First-principles data

transition-state theory on r2SCAN+rVV10 (no better than guessing on published processes) run on bare Ru(0001) versus amorphous InGaZnO4 with 6.9 OH per nm², initial uptake of tricarbonyl(2,3-dimethylbutadiene)ruthenium with no inhibitor, precursor at 10 Pa (remark: this method missed its lab check on sticking probabilities; first steps on ideal surfaces, not a film's selectivity; one patch of a glass that a learned potential made; the limits are for a further step that takes 1 s or no time; the slab has a lower form; this approach missed its lab check on selectivity; uptake on Ru(0001) may be too high) finished: lower estimate of log10 of the relative uptake rate, Ru(0001) vs. InGaZnO4, at T = 150 °C = 7.6, lower estimate of log10 of the relative uptake rate, Ru(0001) vs. InGaZnO4, at T = 250 °C = 7.4, lower estimate of log10 of the relative uptake rate, Ru(0001) vs. InGaZnO4, at T = 350 °C = 7.2, upper limit of the log10 uptake-rate ratio Ru(0001)/InGaZnO4 at 150 °C = 12.4, upper limit of the log10 uptake-rate ratio Ru(0001)/InGaZnO4 at 250 °C = 11.6, upper limit of the log10 uptake-rate ratio Ru(0001)/InGaZnO4 at 350 °C = 10.6
transition-state theory on rev-vdW-DF2//r2SCAN+rVV10 run on Pt (111), bare, tetrakis(dimethylamido)hafnium adsorbed on a full inhibitor layer of acetic acid (bound by AcOH → C2H3O2* + ½ H2; 7.2 per nm²), 1.67 nm² slab cell, gas phase at 10 Pa (remark: not checked against measurements; with estimated vibrations) finished: log10 θ_mol,eq (fractional, non-reactive) at 250 °C = -11.7
transition-state theory on rev-vdW-DF2//r2SCAN+rVV10 run on amorphous SiO2 with 4.1 OH/nm², reaction O-H* + HfCl4 → O-HfCl3* + HCl at a full inhibitor layer of (tert-butyl)(dimethylamino)dimethylsilane (bound by SiMe2(tBu)(NMe2) + H* → SiC6H15* + C2H7N; 2.1 per nm²), 1.45 nm² slab cell, gas phase at 10 Pa (remark: not checked against measurements; one patch of a glass that a learned potential made; the slab has a lower form; with estimated vibrations) finished: Arrhenius activation energy for reaction from the adsorbed state (250 °C) = 0.75 eV, log10(k/s⁻¹) from the adsorbed state at 250 °C = 5.8, log10 of the rate constant of the reverse reaction in s⁻¹ at 250 °C = 11.4, log10 γ (γ = reaction probability per collision) at 250 °C = -6.8
rev-vdW-DF2//r2SCAN+rVV10 run on bare Mo(110), inhibitor layer of 1-hexene (bound by BuCHCH2 → BuCHCH2*), 1.54 nm² cell (remark: r2SCAN+rVV10 missed its lab check on layers' densities and losses; another form of the layer is likelier) finished: full-layer coverage, until sites run out or further molecules gain over 0.7 eV less than the first = 3.3 molecules per nm²
transition-state theory on r2SCAN+rVV10 run on Cu (111), bare, reaction [C6H6N]* + SiH(NMe2)3 → NMe2* + [C6H6N]SiH(NMe2)2 (SiH(NMe2)3 = tris(dimethylamino)silane) at a full inhibitor layer of aniline (bound by aniline → C6H6N* + ½ H2; 5.4 per nm²), 1.48 nm² slab cell, gas phase at 10 Pa (remark: not checked against measurements; a higher saddle may lie on the way; a surface atom is drawn up, over an unknown barrier; an inhibitor lifts off the surface, over an unknown barrier; from a constrained structure, not a true saddle; with estimated vibrations) finished: log10 of the net rate per site in s⁻¹ at 150 °C, ignoring competing reactions = -25.6, log10 of the net rate per site in s⁻¹ at 250 °C, ignoring competing reactions = -21.2, log10 of the net rate per site in s⁻¹ at 350 °C, ignoring competing reactions = -18.1
ωB97M-V//r2SCAN+rVV10 run on non-crystalline Si3N4 with 4.3 surface NH2 and 4.3 surface NH per square nanometer, reaction [C6H5O]* + HfCl4 → Cl* + [C6H5O]HfCl3 at a full inhibitor layer of phenol (bound by phenol → C6H5O* + H*; 1.7 per nm²), less one molecule per cell,, in-plane cell area 1.16 nm² (remark: not checked against measurements; an unconfirmed saddle; its edge-sharing tetrahedra may be unusually reactive; one patch of a glass that a learned potential made; the slab has a lower form) finished: apparent activation energy relative to the separated reactants = 0.08 eV, activation energy from the adsorbed state = 2.22 eV
transition-state theory on rev-vdW-DF2//r2SCAN+rVV10 run on bare (100) face of TiN, reaction RuO4 → RuO3* + O* at a full inhibitor layer of 1-octanethiol (bound by OctSH → C8H17S* + ½ H2; 5.6 per nm²), less one molecule per cell,, 1.78 nm² slab cell, gas phase at 10 Pa (remark: not checked against measurements; from a constrained structure, not a true saddle; the product can fall back, so it assumes a further step that takes 1 s; the reference layer relaxed to a lower form; with estimated vibrations) finished: log10 of the net rate per site in s⁻¹ at 150 °C, ignoring competing reactions = -8.2, log10 of the net rate per site in s⁻¹ at 250 °C, ignoring competing reactions = -6.5, log10 of the net rate per site in s⁻¹ at 350 °C, ignoring competing reactions = -5.3
transition-state theory on optB88-vdW//r2SCAN+rVV10 run on aminated monoclinic HfO2(001), with 3.8 bridging NH2 and 3.8 bridging OH per nm², reaction C6H6N* + H* → aniline at a full inhibitor layer of aniline (bound by aniline + NH2* → C6H6N* + NH3; 3.8 per nm²), 1.06 nm² cell (remark: r2SCAN+rVV10 missed its lab check on layers' densities and losses; the slab has a lower form) finished: Arrhenius Ea of the forward reaction at 250 °C = 0.65 eV, log10 of the forward rate coefficient in s⁻¹ at 250 °C = 7.1, log10 of the rate constant of the reverse reaction in s⁻¹ at 250 °C = 5.8, −kB d ln k_des/d(1/T) of the gaseous product at 250 °C = 1.65 eV, log10 of the rate coefficient for desorption of the gaseous product in s⁻¹ at 250 °C = 2.1
optB88-vdW//r2SCAN+rVV10 run on W (110), bare, MoCl5 adsorbed on a full inhibitor layer of (dimethylamino)dimethyl(3,3,3-trifluoropropyl)silane (bound by SiMe2(C2H4CF3)(NMe2) → SiC6H13NF3* + CH3*; 1.3 per nm²), in-plane cell area 1.48 nm² (remark: not checked against measurements; the inhibitors move aside, over an unknown barrier) finished: molecular adsorption energy (negative if bound) = -5.25 eV
transition-state theory on r2SCAN+rVV10 run on OH-covered wurtzite CoO(0001) (5.7 bridging OH/nm²) as a model for the native oxide on Co, reaction Ru(tmm)(CO)3 → Ru(tmm)(CO)2* + CO (Ru(tmm)(CO)3 = tricarbonyl(trimethylenemethane)ruthenium) at a full inhibitor layer of butylphosphonic acid (bound by BuPO3H2 → PC4H10O3* + H*; 2.8 per nm²), less one molecule per cell,, 1.40 nm² slab cell, gas phase at 10 Pa (remark: not checked against measurements; an unconfirmed saddle; with estimated vibrations) finished: Arrhenius activation energy for reaction from the adsorbed state (250 °C) = 1.72 eV, log10 of the forward prefactor in s⁻¹ at 250 °C, with the adsorbed state as the initial state = 13.3, log10(k/s⁻¹) from the adsorbed state at 250 °C = -3.3, log10 γ (γ = reaction probability per collision) at 250 °C = -12.6
transition-state theory on r2SCAN+rVV10 run on Mo native oxide, modeled as a-MoO3 with 4.1 OH/nm², bis(ethylcyclopentadienyl)ruthenium adsorbed on a full inhibitor layer of (dimethylamino)trimethylsilane (bound by SiMe3(NMe2) + H* → SiC3H9* + C2H7N; 2.7 per nm²), less one molecule per cell,, in-plane cell area 1.46 nm² (remark: not checked against measurements; one patch of a glass that a learned potential made; with estimated vibrations) finished: activation energy for molecular desorption from the Arrhenius equation at 250 °C = 1.01 eV, log₁₀ of the Arrhenius prefactor for desorption of the intact molecule, in s⁻¹, at 250 °C = 18.2, log10 of the rate coefficient for molecular desorption in s⁻¹ at 150 °C = 6.2, log10 of the rate coefficient for molecular desorption in s⁻¹ at 250 °C = 8.5, log10 of the rate coefficient for molecular desorption in s⁻¹ at 350 °C = 10.1
rev-vdW-DF2//r2SCAN+rVV10 run on Ru (0001), bare, reaction C5H7N2* + H2 → IMe + H* at a full inhibitor layer of 1,3-dimethylimidazol-2-ylidene (bound by IMe → C5H7N2* + ½ H2; 3.8 per nm²), in-plane cell area 1.57 nm² (remark: r2SCAN+rVV10 missed its lab check on layers' densities and losses; a barrierless path may exist; the saddle may be that of another motion) finished: activation energy from the adsorbed state = 0.49 eV, apparent activation energy relative to the separated reactants = 0.43 eV, largest local barrier along the path, from an on-path minimum = 0.57 eV
r2SCAN+rVV10 run on clean c-TaN(100), distorted, inhibitor layer of aniline (bound by aniline → C6H6N* + ½ H2), 1.54 nm² surface unit cell, packing density 0.6 molecules/nm² (remark: its electronic state is in doubt) finished: mean N-Ta bond length to the surface = 2.26 Å, mean C-Ta bond length to the surface = 2.21 Å, mean qB of the largest adsorbed fragment of each molecule = -0.55 e, difference in cell dipole moment, inhibited minus uninhibited surface (positive if its positive end points outward) = 0.21 e Å
transition-state theory on optB88-vdW//r2SCAN+rVV10 run on bare CoSi2(111), ending in a Si-Co-Si trilayer, MoO2Cl2 adsorbed on a full inhibitor layer of aniline (bound by aniline → C6H6N* + H*; 3.6 per nm²), less one molecule per cell,, 1.10 nm² cell, gas at 10 Pa (remark: not checked against measurements; with estimated vibrations) finished: log10 θ_mol,eq (fractional, non-reactive) at 400 °C = 0.0
HSE06-D3(BJ)//r2SCAN+rVV10 run on amorphous Al2O3 with 7.2 F per nm², reaction [C6H6N]H* + Ru(EtCp)2 → [C6H6N]Ru(EtCp)* + EtCpH (Ru(EtCp)2 = bis(ethylcyclopentadienyl)ruthenium) at a full inhibitor layer of aniline (bound by aniline → aniline*; 0.9 per nm²), 1.11 nm² cell (remark: not checked against measurements; an unconfirmed saddle; one patch of a glass that a learned potential made; the slab has a lower form) finished: apparent activation energy relative to the separated reactants = 1.21 eV, activation energy from the adsorbed state = 2.20 eV
optB88-vdW//r2SCAN+rVV10 run on OH-terminated amorphous Ta2O5 (4.7 OH per nm²) carrying O-Ru(C5H5)(CO)2* formed via O-H* + RuCpEt(CO)2 → O-Ru(C5H5)(CO)2* + C2H6, reaction Ru(C5H5)(CO)2* + H2 → RuH(CO)2* + CpH, in-plane cell area 1.27 nm² (remark: not checked against measurements; one patch of a glass that a learned potential made; the slab has a lower form) finished: reaction energy from the separated reactants to the separated products = 1.11 eV
transition-state theory on optB88-vdW//r2SCAN+rVV10 run on amorphous RuO2 film on Ru(0001) bearing 3.8 OH/nm² (model of the native oxide on Ru), reaction [C4H9S]* + Hf(NMe2)4 → NMe2* + [C4H9S]Hf(NMe2)3 (Hf(NMe2)4 = tetrakis(dimethylamido)hafnium) at a full inhibitor layer of butanethiol (bound by BuSH + OH* → C4H9S* + H2O; 3.8 per nm²), less one molecule per cell,, 1.57 nm² slab cell, gas phase at 10 Pa (remark: not checked against measurements; from a constrained structure, not a true saddle; its electronic state is in doubt; one patch of a glass that a learned potential made; the reference layer relaxed to a lower form; the true top may be higher; with estimated vibrations) finished: log10 γ (γ = reaction probability per collision) at 250 °C = -10.5